DFT results

amorphous In-Zn oxide (In:Zn = 2:1), 48 In atoms, defect-free, quenched sample 6 by r2SCAN (remark: not checked against measurements; a learned potential made the glass) -> initial-state σ(ΔEB) of In 1s across atoms 0.26 eV, most negative In 1s core-level binding-energy shift from the average (initial-state approximation) -0.50 eV, maximum ΔEB(In 1s) (initial-state, relative to the atoms' mean) 0.45 eV
a-In-Ga-O (cation ratio In:Ga = 1:5), 12 In atoms, undefected host, quenched structure no. 5 by r2SCAN (remark: not checked against measurements; a learned potential made the glass) -> initial-state σ(ΔEB) of In 1s across atoms 0.29 eV, most negative In 1s core-level binding-energy shift from the average (initial-state approximation) -0.44 eV, maximum ΔEB(In 1s) (initial-state, relative to the atoms' mean) 0.56 eV